Simulation summary

According to RPBE//r2SCAN+rVV10, the reaction GeH3CH3(g) → GeH2CH3* + H* (dissociative adsorption) at neighbouring atoms of two dimers in one row (bare Si and bare Si) on clean Si(001)-(2×1) (2.36 nm² surface cell) (remark: r2SCAN+rVV10 missed its lab check on barriers; other bonds change too; the product isn't quite the equation's) has a barrier for the reverse reaction of 1.64 eV.